According to r2SCAN, an O atom (bonded to 2 In and 1 Ga; 3.12 Å from the defect) at an O vacancy (charge 0; the missing O was bonded to 1 In and 2 Ga; nearest metals Ga at 1.5 Å, In at 1.9 Å, Ga at 2.4 Å, In at 3.2 Å and Ga at 3.6 Å) in amorphous InGaO_x (In/Ga = 1/2) (remark: not checked against measurements; a learned potential made the glass; with the core hole its sign may differ) has an O 1s BE shift (initial state only) vs. mean O BE of the defect-free film of -0.33 eV and an O 1s binding energy shift without final-state effects, relative to the same atom in the absence of the defect of -0.07 eV.
At the r2SCAN level, an O atom (bonded to 3 In and 1 Zn; 2.74 Å from the defect) at interstitial H (charge -1; as H on metal; nearest metals Zn at 1.6 Å, Ga at 2.9 Å, In at 3.0 Å, Zn at 3.0 Å and In at 3.5 Å) in In-Ga-Zn oxide (amorphous, 2:1:2 metal atomic ratio) (remark: not checked against measurements; a learned potential made the glass; usually not the lowest form at this charge; without the cell's charged background, about 0.2 eV higher per unit of positive charge; with the core hole its sign may differ) shows an O 1s BE shift (initial state only) vs. mean O BE of the defect-free film of 0.06 eV and an O 1s binding energy shift without final-state effects, relative to the same atom in the absence of the defect of -0.46 eV.
According to r2SCAN, an O atom (bonded to 1 In, 1 Ga and 2 Zn; 3.91 Å from the defect) at an O vacancy holding one H (charge +1; as H on metal; the missing O was bonded to 2 In and 2 Zn; nearest metals In at 1.9 Å, Zn at 2.0 Å, Zn at 2.2 Å, In at 3.0 Å and Ga at 3.0 Å) in amorphous In-Ga-Zn oxide (In:Ga:Zn = 1:1:4) (remark: not checked against measurements; a learned potential made the glass; without the cell's charged background, about 0.2 eV higher per unit of positive charge; with the core hole its sign may differ) has an O 1s BE shift (initial state only) vs. mean O BE of the defect-free film of 0.21 eV and an O 1s binding energy shift without final-state effects, relative to the same atom in the absence of the defect of 0.12 eV.
At the r2SCAN level, an O atom (bonded to 2 In and 2 Ga; 3.35 Å from the defect) at an O vacancy (charge +2; the missing O was bonded to 1 In, 1 Ga and 2 Zn; nearest metals In at 2.2 Å, Zn at 2.3 Å, Ga at 2.5 Å, Zn at 2.6 Å and In at 3.6 Å) in In-Ga-Zn oxide (amorphous, 3:2:1 metal atomic ratio) (remark: not checked against measurements; a learned potential made the glass; includes a lasting rearrangement of the glass; without the cell's charged background, about 0.2 eV higher per unit of positive charge; with the core hole its sign may differ) shows an O 1s BE shift (initial state only) vs. mean O BE of the defect-free film of 1.03 eV and an O 1s binding energy shift without final-state effects, relative to the same atom in the absence of the defect of -0.32 eV.
According to r2SCAN, an O atom (bonded to 2 In and 2 Ga; 2.89 Å from the defect) at an O vacancy (charge +2; the missing O was bonded to 3 In and 1 Ga; nearest metals In at 2.3 Å, Ga at 2.4 Å, In at 2.5 Å, In at 3.2 Å and Ga at 3.5 Å) in amorphous InGaO_x (In/Ga = 2/1) (remark: not checked against measurements; a learned potential made the glass; without the cell's charged background, about 0.2 eV higher per unit of positive charge; with the core hole its sign may differ) has an O 1s BE shift (initial state only) vs. mean O BE of the defect-free film of 0.47 eV and an O 1s binding energy shift without final-state effects, relative to the same atom in the absence of the defect of 0.20 eV.
At the r2SCAN level, an O atom (bonded to 3 In; 3.29 Å from the defect) at an O vacancy (charge +2; the missing O was bonded to 3 In; nearest metals In at 2.2 Å, In at 2.4 Å, In at 2.7 Å, Zn at 2.9 Å and In at 3.4 Å) in amorphous InZnO_x (In/Zn = 5/1) (remark: not checked against measurements; a learned potential made the glass; without the cell's charged background, about 0.2 eV higher per unit of positive charge; with the core hole its sign may differ) shows an O 1s BE shift (initial state only) vs. mean O BE of the defect-free film of -0.40 eV and an O 1s binding energy shift without final-state effects, relative to the same atom in the absence of the defect of 0.25 eV.
At the r2SCAN level, an O atom (bonded to 3 Ga; 3.68 Å from the defect) at an O vacancy (charge +2; the missing O was bonded to 3 Ga; nearest metals Ga at 1.4 Å, Ga at 2.0 Å, Ga at 2.3 Å, Ga at 2.7 Å and Ga at 3.3 Å) in Ga2O3 in the amorphous state (remark: not checked against measurements; a learned potential made the glass; without the cell's charged background, about 0.2 eV higher per unit of positive charge; with the core hole its sign may differ) shows an O 1s BE shift (initial state only) vs. mean O BE of the defect-free film of -0.48 eV and an O 1s binding energy shift without final-state effects, relative to the same atom in the absence of the defect of 0.09 eV.
At the r2SCAN level, an O atom (bonded to 2 Ga and 1 Zn; 3.69 Å from the defect) at interstitial H (charge +1; as a hydroxyl; nearest metals Ga at 2.5 Å, Ga at 2.5 Å, Zn at 2.9 Å, In at 3.0 Å and In at 3.9 Å) in In-Ga-Zn oxide (amorphous, 1:2:1 metal atomic ratio) (remark: not checked against measurements; a learned potential made the glass; without the cell's charged background, about 0.2 eV higher per unit of positive charge; with the core hole its sign may differ) shows an O 1s BE shift (initial state only) vs. mean O BE of the defect-free film of -0.13 eV and an O 1s binding energy shift without final-state effects, relative to the same atom in the absence of the defect of -0.01 eV.
At the r2SCAN level, an O atom (bonded to 1 Ga and 3 Zn; to 1 Ga and 2 Zn without the defect; 3.11 Å from the defect) at an O vacancy (charge +2; the missing O was bonded to 1 In, 1 Ga and 1 Zn; nearest metals Ga at 2.0 Å, Zn at 2.3 Å, In at 2.8 Å, Ga at 3.1 Å and Zn at 3.1 Å) in In-Ga-Zn oxide (amorphous, 1:4:1 metal atomic ratio) (remark: not checked against measurements; a learned potential made the glass; includes a lasting rearrangement of the glass; without the cell's charged background, about 0.2 eV higher per unit of positive charge; with the core hole its sign may differ) shows an O 1s BE shift (initial state only) vs. mean O BE of the defect-free film of 0.22 eV and an O 1s binding energy shift without final-state effects, relative to the same atom in the absence of the defect of 0.29 eV.
According to r2SCAN, an O atom (bonded to 1 In, 1 Ga and 1 Zn; 2.75 Å from the defect) at interstitial H (charge +1; as a hydroxyl; nearest metals Zn at 2.4 Å, Zn at 2.4 Å, Zn at 2.7 Å, In at 2.8 Å and Ga at 2.9 Å) in low-density a-InGaZnO4 model with ρ = 5.24 g·cm⁻³ (remark: not checked against measurements; a learned potential made the glass; includes a lasting rearrangement of the glass; without the cell's charged background, about 0.2 eV higher per unit of positive charge; with the core hole its sign may differ) has an O 1s BE shift (initial state only) vs. mean O BE of the defect-free film of -0.24 eV and an O 1s binding energy shift without final-state effects, relative to the same atom in the absence of the defect of -0.15 eV.
At the r2SCAN level, an O atom (bonded to 2 In and 2 Zn; 2.80 Å from the defect) at an O vacancy holding one H (charge +1; as H on metal; the missing O was bonded to 2 In and 2 Zn; nearest metals Zn at 1.8 Å, Zn at 2.0 Å, In at 2.1 Å, In at 3.0 Å and In at 3.7 Å) in amorphous InZnO_x (In/Zn = 2/1) (remark: not checked against measurements; a learned potential made the glass; includes a lasting rearrangement of the glass; without the cell's charged background, about 0.2 eV higher per unit of positive charge; with the core hole its sign may differ) shows an O 1s BE shift (initial state only) vs. mean O BE of the defect-free film of 0.01 eV and an O 1s binding energy shift without final-state effects, relative to the same atom in the absence of the defect of 0.02 eV.
According to r2SCAN, an O atom (bonded to 3 In and 1 Ga; 2.79 Å from the defect) at interstitial H (charge -1; as H on metal; nearest metals In at 1.8 Å, Ga at 2.3 Å, In at 2.9 Å, In at 2.9 Å and In at 3.7 Å) in In-Ga-Zn oxide (amorphous, 10:1:1 metal atomic ratio) (remark: not checked against measurements; a learned potential made the glass; usually not the lowest form at this charge; without the cell's charged background, about 0.2 eV higher per unit of positive charge; with the core hole its sign may differ) has an O 1s BE shift (initial state only) vs. mean O BE of the defect-free film of -0.09 eV and an O 1s binding energy shift without final-state effects, relative to the same atom in the absence of the defect of -0.13 eV.